At the LAK on r²SCAN geometries level, an O atom (neighbours Ga at 1.80 Å (which has 4 O), Zn at 1.94 Å (4 O), Zn at 1.96 Å (4 O); 2.43 Å from the defect) at interstitial H (charge 0; as H on metal; nearest metals Zn at 1.8 Å, Ga at 2.3 Å, Zn at 2.4 Å, Ga at 2.5 Å and Ga at 3.3 Å) in a-InGaZnO4 cooled at a rate of 270 × 10¹² K/s (remark: a learned potential made the glass; the structure isn't a minimum in HSE06; this form is never the stable one in HSE06) shows a net s spin on the atom (in its PAW sphere) of 0.004 electrons and a net p spin on the atom (in its PAW sphere) of 0.079 electrons.